[ωB97X-D3(BJ)] gaseous FeO(OH), name: hydroxooxoiron (remark: a ground state's spin is unsure): length of the shortest bond between central Fe and ligand O = 1.636 Å, longest Fe(center)–O(ligand) distance = 1.805 Å, angle between two Fe–O bonds = 171 degrees